At the HSE06 level, MnAl$_{2}$S$_{2}$Se$_{2}$ (P1) shows an energy of formation of -1.13 eV/atom. At the PBEsol level, ZrNbCSi (P-3m1) shows a phonon-limited resistivity at 300 K of 24.3 μΩ cm. According to HSE06+D3(BJ), In$_{3}$GaSe$_{2}$S$_{2}$ (R3m) ([11-20] axis strained uniaxially by +1.5%) has a computed band gap of 1.38 eV. According to LDA, RbKTl$_{2}$Br$_{4}$ (P2/m) has a volume of 34.2 Å³/atom. According to LDA, BaScSn (P4/nmm) has an energy of formation of -0.63 eV/atom. At the mBEEF level, La$_{2}$MnCoSi$_{6}$ (Amm2) shows a computed band gap of 0.00 eV. At the PBEsol level, Zr$_{2}$Cu$_{4}$ZnAl (P-3m1) shows a density of states within about 0.2 eV of the Fermi level of 0.414 states/eV per atom, a shear modulus (Hill average) of 62.92 GPa, a Young's modulus (Hill average) of 164.1 GPa, an elastic constant C11 of 231.1 GPa, an elastic constant C12 of 101.5 GPa and an elastic constant C13 of 84.87 GPa. According to GW (G0W0@r2SCAN), Na$_{2}$ZnO$_{2}$ (Ibam) has a computed smallest direct gap of 3.478 eV. At the r2SCAN level, α-SrSiO$_{3}$ (C2/c) (+1.6% equibiaxial strain in (100)) shows a lowest optical phonon at the zone centre (negative if imaginary) of 84.89 cm⁻¹. At the vdW-DF-C09 level, Rb$_{2}$MgCdF$_{6}$ (Fm-3m) (+2.25% (001) biaxial strain, out-of-plane dimension fixed) shows an energy relative to the unstrained cell of 7.553 meV/atom and a mean in-plane stress, positive in tension of 3.405 GPa. At the PBEsol level, NaAg$_{3}$Br$_{3}$I (Cm) shows an energy of formation of -0.66 eV/atom. According to optB86b-vdW, Mg$_{2}$Cd$_{3}$Se$_{5}$ (I-4m2) (+1% equibiaxial strain in (001)) has a computed smallest direct gap of 1.200 eV. At the r2SCAN level, Ta$_{4}$WMo (P4/mmm) shows a lowest optical phonon at the zone centre (negative if imaginary) of 35.02 cm⁻¹. According to r2SCAN, InPtPd$_{2}$ (P4/mmm) has a resistivity times mean free path, ρλ (in the basal plane) of 11.40 10⁻¹⁶ Ω m² and a resistivity times mean free path, ρλ (along c) of 8.683 10⁻¹⁶ Ω m². According to AM05, Ba4Hf3TiO12 (Amm2) has a computed smallest direct gap of 3.149 eV. At the LDA level, WMo$_{2}$Cr (F-43m) (-0.75% equibiaxial strain in (001)) shows a computed band gap of 0.00 eV.